C10H14O2 in Cc | r2SCAN+rVV10 | dNN(C–H): 1.09 Å | dNN(C–O): 1.21 Å
FeAgOSe in P4/nmm | DFT-r2SCAN | dNN(Fe–O): 2.02 Å | dNN(Fe–Se): 2.36 Å | dNN(Ag–Se): 2.72 Å